We ran r²SCAN + transition-state theory with r²SCAN vibrations on complex of one Si atom on an Co site and one Co vacancy in cobalt monosilicide [P213] (remark: this method missed its lab check on diffusion in compounds) and found that its base-10 logarithm of the defect diffusivity in cm²/s at 300 °C is -31.0.
When a magnesium atom occupying a boron lattice site in cubic boron arsenide is calculated with hybrid DFT (HSE06), the nearest-neighbour Mg–As distance, charge state 0 is 2.32 Å, the off-center displacement of Mg (charge state 0) is 0.05 Å, the nearest-neighbour Mg–As distance, charge state -1 is 2.30 Å and the off-center displacement of Mg (charge state -1) is 0.01 Å.
We ran binary-encounter-Bethe (BEB) theory on Hartree-Fock orbitals with an ωB97M-V threshold on gaseous RuH2(CO)2 (name: dicarbonyldihydridoruthenium) (remark: not checked against measurements; Hartree-Fock's electronic state may differ from DFT's) and found that its total ionization cross section at an incident electron energy of 70 eV is 11.5 Å², its total ionization cross section at an incident electron energy of 100 eV is 11.5 Å², its total ionization cross section at an incident electron energy of 200 eV is 9.66 Å², its total ionization cross section at an incident electron energy of 500 eV is 5.93 Å² and its total ionization cross section at an incident electron energy of 1000 eV is 3.67 Å².
When a surface Ni atom (bonded to H, 6 Al and 4 Ni; 0.2 Å below the adsorbate-free surface's top heavy atom; one of 2 alike) beside reacted HBr (split into Br (on Al and Ni) and H (on Ni)) on clean (110) surface of NiAl (θ = 1.08 nm⁻²) is calculated with PBEsol ΔSCF on r²SCAN+rVV10 geometries (remark: its lab check passed, but had no case like this; other products may be lower), the Ni 2p3/2 core-electron binding energy (CEBE) from EF on a scale anchored to one measured line is 852.76 eV and the Ni 2p3/2 binding energy shift relative to the substrate peak is -0.11 eV.
When the reaction SnCl4 → SnCl3* + Cl* (opening one of the surface's Si-Si bonds) on Si(100)-(2×1) with Cl-Si-Si-Cl surface dimers (one Cl per dimer atom) (1.18 nm² supercell, gas pressure 10 Pa) is calculated with transition-state theory on optB88-vdW//r²SCAN+rVV10 (remark: r2SCAN+rVV10 missed its lab check on sticking probabilities; a lower path may exist; its electronic state is in doubt; the product can fall back, so it assumes a further step that takes 1 s), the lg(r_net / s⁻¹) per site, competing pathways excluded, T = 150 °C is -25.7, the lg(r_net / s⁻¹) per site, competing pathways excluded, T = 250 °C is -23.2, the lg(r_net / s⁻¹) per site, competing pathways excluded, T = 350 °C is -21.5 and the lg(r_net / s⁻¹) per site, competing pathways excluded, T = 450 °C is -20.2.
We ran DFT (r2SCAN) on Cl at a vacancy trap on the Si sublattice of ruthenium monosilicide [Pm-3m] (chlorine with 8 Ru and 6 Si in its coordination shell) and found that its Cl Bader charge is -0.55 e and its volume of the Cl atom's Bader basin is 13.3 Å^3.
We ran r²SCAN+rVV10 on SiMe3(OMe) adsorbed on Mo(110), with half a layer of O in threefold hollows (2×1) (coverage 0.89 × 10¹⁴ cm⁻², molecular state) (remark: not checked against measurements; at best metastable, as a reacted form is lower in r2SCAN+rVV10) and found that its E_ads (negative for stable adsorption) is -0.95 eV.
When the reaction O-H* + HfCp(OMe)3 → O-Hf(C5H5)(OMe)2* + MeOH (HfCp(OMe)3 = (cyclopentadienyl)trimethoxohafnium) on β-Si3N4(0001) surface terminated with 6.0 OH nm⁻² and 6.0 NH nm⁻² (in-plane cell area 1.50 nm²) is calculated with r²SCAN+rVV10 (remark: the slab has a lower form), the partial charge of the reacting H atom at the transition state from Bader analysis is 0.63 e and the partial charge of the reacting Hf atom at the transition state from Bader analysis is 2.55 e.
We ran r²SCAN+rVV10 on the reaction Mg* + BBr3(g) → [1 B in Mg's place, with 1 Br adsorbed]* + MgBr2(g) at a top Mg atom (originally bonded to 5 O) on clean (100) surface of MgO (1.41 nm² slab cell) (remark: not checked against measurements) and found that its energy change of the conversion reaction is 0.15 eV.
We ran ωB97M-V//ωB97X-D3(BJ) on the gas-phase dissociative electron attachment e⁻ + InMe(dmp) → In(dmp) + CH3⁻ (dmp: 3-dimethylaminopropyl) (remark: not checked against measurements) and found that its thermodynamic threshold energy at 0 K is 1.25 eV.
When solid C12H26Br2GeN2 (SMILES CC1C(C)[N](C(C)(C)C)[Ge]([Br])([Br])[N]1C(C)(C)C) (ordered model of a disordered molecular solid, space group P21/c, 4 formula units in the primitive cell, assumed isostructural with the silicon analog) is calculated with r²SCAN-D4//rev-vdW-DF2 (remark: the same calculation in rev-vdW-DF2 missed its lab check on differences between like compounds), the static sublimation energy without vibrational contributions is 86.9 kJ mol⁻¹, the estimated sublimation enthalpy ΔH_sub at 298 K (static ΔE_sub − 2RT) is 81.9 kJ mol⁻¹ and the D4 dispersion contribution to the static sublimation energy is 60.9 kJ mol⁻¹.
We ran rev-vdW-DF2 on a layer of NH adsorbed on the silicon-terminated (021) face of ZrSi2 (indexed with c < a < b) (slab cell with a surface area of 0.92 nm²) (remark: not checked against measurements) and found that its average formation energy per adsorbate at a coverage of 1.1 nm⁻², relative to gas-phase NH3 and H2 is -1.02 eV, its average formation energy per adsorbate at a coverage of 4.4 nm⁻², relative to gas-phase NH3 and H2 is -0.80 eV and its average formation energy per adsorbate at a coverage of 6.6 nm⁻², relative to gas-phase NH3 and H2 is -0.71 eV.
We ran PBE0-D3(BJ)/SMD//B3LYP-D4 on the Si-N cleavage reaction in silicon nitride wet etching by aqueous OH⁻ (model cluster Si(OH)3-NH2) (explicit solvation by 4 further H2O, 1 mol dm⁻³ etchant, by an associative mechanism) (remark: this method missed its lab check; ωB97M-V's Si-N barriers are far below those from measured etch rates) and found that its ΔG‡ at 25 °C (maximum rise in G from the reactants or any prior minimum) is 54.7 kJ mol⁻¹ and its base-10 logarithm of the per-bond Eyring rate in s⁻¹ at 25 °C and an etchant concentration of 1 mol L⁻¹ is 3.2.
When an iridium atom occupying an indium lattice site in indium gallium zinc oxide [R3m] (μi = μi(pure element) for every species) is calculated with rev-vdW-DF2 with HSE06 band edges (remark: not checked against measurements), the energy of defect formation with the Fermi level at the gap centre is 2.35 eV and the preferred defect charge q with the electron chemical potential at mid-gap is 1 e.
When the gas-phase reaction MgCl(NiPr2) → MgCl + NiPr2 is calculated with PBE0-D3(BJ), the reactant Mg-N distance to the leaving group is 1.897 Å, the total Wiberg-Mayer bond order to the leaving ligand is 0.40, the k_rel (relaxed force constant) of the bond undergoing dissociation is 264 N/m, the atoms-in-molecules (AIM) charge on the leaving ligand in the reactant is -0.82 e and the vertical electronic dissociation energy (unrelaxed fragments) is 297 kJ mol⁻¹.
We ran RPBE//rev-vdW-DF2 on an adlayer of atomic N on Al-terminated D023-ZrAl3(110) (slab cell with a surface area of 1.47 nm²) (remark: not checked against measurements) and found that its integral formation energy per adsorbate at 0.7 nm⁻², referred to gaseous N2 is -0.92 eV and its integral formation energy per adsorbate at 2.0 nm⁻², referred to gaseous N2 is -0.82 eV.
We ran r²SCAN+rVV10 on one Cl2 molecule in low-k organosilicate glass (SiCOH) with a 1:3 CH3:Si ratio (Si30C10O55H30 supercell) (at the bottleneck of one simulation cell, centered 0.96 Å from the nearest atom of the unperturbed glass, shortest guest–host contact Cl···H 2.58 Å) (remark: not checked against measurements; the glass is a bond-switching model; a lower path may be missing) and found that its activation energy for permeation, from the gas phase to the top of the easiest path through the glass is 0.41 eV, its diffusion activation energy ED (maximum along the most favourable pathway through the glass, measured from the most stable site) is 0.98 eV and its permeation-barrier zero-point correction ΔE_ZPE is 0.03 eV.
When an In atom (bonded to 5 O and 1 H; to 6 O without the defect; 2.07 Å from the defect) at an O vacancy holding two H (charge 0; as two H on metals; the missing O was bonded to 2 In and 2 Ga; nearest metals Ga at 2.1 Å, In at 2.1 Å, Ga at 2.2 Å, In at 2.5 Å and Ga at 3.3 Å) in amorphous InGaO_x (In/Ga = 3/1) is calculated with HSE06 on r²SCAN geometries (remark: such values missed their lab check, which had only other elements; a learned potential made the glass; the sign means little, as η is near 1), the ¹¹⁵In nuclear quadrupole coupling constant (C_Q) is -224 MHz.
We ran HSE06 on r²SCAN geometries on an O atom (neighbours Ga at 1.97 Å (which has 5 O), Zn at 1.97 Å (4 O), In at 2.07 Å (4 O), In at 2.56 Å (4 O); 2.75 Å from the defect) at an O vacancy (charge +1; the missing O was bonded to 3 In and 1 Zn; nearest metals Zn at 1.9 Å, In at 2.0 Å, In at 2.4 Å, In at 2.7 Å and Zn at 3.5 Å) in amorphous In-Ga-Zn-O (In:Ga:Zn = 2:1:1) (remark: not checked against measurements; a learned potential made the glass; this form is never the stable one in HSE06) and found that its ¹⁷O a_iso is -46.5 MHz, its ¹⁷O hyperfine tensor eigenvalue closest to zero is -32.3 MHz, its ¹⁷O HFC tensor principal value of intermediate magnitude is -33.2 MHz and its largest-magnitude principal component of the oxygen-17 hyperfine interaction is -74.2 MHz.
We ran LDA on r²SCAN+rVV10 geometries on a free-standing (110) film of 8 cation layers cut from cubic (fluorite, Fm-3m) CeO2 (with 6 H2O taken up on each face per 42 Å² cell) (remark: the same calculation in r2SCAN+rVV10 missed its lab check) and found that its specific surface energy (mean of both faces, relative to the crystal and free H2O at 0 K) is -1.4 J m-2 and its reaction energy per H2O taken up by the bare film (negative if exothermic) is -1.191 eV.
When a Zn atom (neighbours O at 1.97, 1.98, 1.99 and 2.00 Å; nearest metal Zn at 2.74 Å; 4.61 Å from the defect) at an O vacancy (charge +1; the missing O was bonded to 1 Ga and 2 Zn; nearest metals Ga at 1.8 Å, Zn at 1.9 Å, Zn at 2.0 Å, Zn at 3.2 Å and Ga at 3.2 Å) in amorphous GaZnO_x (Ga/Zn = 1/5) is calculated with HSE06 on r²SCAN geometries (remark: not checked against measurements; a learned potential made the glass; the isotropic part lacks core polarization; this form is never the stable one in HSE06), the ⁶⁷Zn Fermi contact coupling constant is 10.2 MHz, the zinc-67 principal hyperfine parameter A of smallest magnitude is 9.3 MHz, the principal ⁶⁷Zn hyperfine coupling constant of intermediate magnitude is 9.4 MHz and the zinc-67 principal hyperfine parameter A of largest magnitude is 11.9 MHz.
We ran r²SCAN + Boltzmann transport with a constant mean free path on Ta3Sn intermetallic [Pm-3n] (r2SCAN-relaxed structure) (remark: this method missed its lab check) and found that its ordinary Hall coefficient R0 in the weak-field limit at 295 K (negative for electron-like carriers) is 3.33 ×10⁻¹⁰ m³/C.
We ran PBEsol + Landauer transport on the Ta-terminated rock-salt TaN(111) / Al-terminated θ-CuAl2(110) junction (stacking from bottom to top, 7:3 coincidence cell, strain ≤ 1.6%, close-packed rows rotated by 17° from one crystal to the next) (remark: the same calculation in r2SCAN missed its lab check on sharp joins of pure metals; an idealized interface; may not be converged; a lower structure may exist) and found that its ASR (area-specific resistance) is 2.40 fΩ m², its mean electron reflection probability 1 − ⟨T⟩, incident from the bottom TaN lead is 81.6 %, its average reflection probability of electrons arriving from the overlying CuAl2 is 66.2 % and its area-normalized Landauer conductance is 0.3076 ×10¹⁵ S/m².
When polar orthorhombic (Pca21) ZrO2 with Mn on 3.12% of the cation sites and compensating vacancies on 1.56% of the O sites (σ = 0, single SQS configuration, Zr31MnO63) is calculated with hybrid DFT (HSE06) (remark: not checked against measurements), the bulk modulus K (VRH) is 202 GPa and the Hill average of the shear modulus, μH is 102 GPa.